Simulation summary

Crystal  Case  Functional  Remark  F binding energy (positive if bound) relative to interstitial F 7.3 Å into InP, Fermi level at the InP VBM [eV]
interfacial In dangling bond backed by two P and one O, with F added, in HfO₂ on In-terminated InP(001)  bottom cation-terminated (001) InP/HfO₂ interface #2, site 1.0 Å into InP  r2SCAN meta-GGA  one site in one model; the site was built around H, so may be tight; a lower structure may be missing; the passivant doesn't stay bonded at the defect; the defect moves or rebonds away from this site; its depth differs with its charge; not checked against measurements  1.30